Calculated properties

Pt at the Σ5 (310)[001] symmetric tilt grain boundary in fcc Cu, substituting on the most open Cu site, one solute atom per 0.81 nm² by r²SCAN (remark: this method missed its lab check) => segregation energy from a substitutional site in bulk Cu (negative if bound) -0.37 eV
Ga at the coincidence-lattice interface between Cu(111) and Si-terminated 3C-SiC(111), A = 0.72 nm² per solute, coincidence lattice of 13:9 surface meshes, azimuthal rotation 13.9°, SiC strained by -1.4% and -1.4% by GGA-PBEsol (remark: not checked against measurements; an idealized interface, with no sites tried inside the SiC) => segregation energy from a substitutional site in bulk Cu (negative if bound) (most stable site) 0.00 eV